When a surface Mo atom (bonded to H and 10 Mo; level with the adsorbate-free surface's top heavy atom; one of 6 alike) beside reacted PH3 (split into P (on Mo) and 3 × H (on Mo)) on uncovered (110) face of molybdenum (at a coverage of 0.89/nm²) is calculated with r2SCAN+rVV10 (remark: other products may be lower), the interatomic distance between bonded Mo and H atoms is 2.02 angstrom, the minimum Mo–Mo bond length is 2.66 angstrom and the largest bond length d(Mo–Mo) is 3.15 angstrom.